BaPO3 (P2_1/c, monoclinic)
functional: MACE-MPA-0 (machine-learned potential)
atomic volume: 18.3 Å3/atom

Zn3Mg3SSe5 (Cm, monoclinic), (001) biaxial strain, ε = +2.25%
functional: GGA-PBE
atomic volume: 25.3 Å3/atom